| formula | space group | system | functional | calculated band gap [eV] | lab value |
|---|---|---|---|---|---|
| 3C-SiC | F-43m | under biaxial strain of -0.5% in the (001) plane | HSE06@PBE | 2.23 | unstrained SiC (3C, F-43m): band gap = 2.4 eV (indirect, low temperature) |
| HfTaSe4 | P2/m | -1.2% biaxial strain in the (100) plane | PBE+D3(BJ) | 0.00 | - |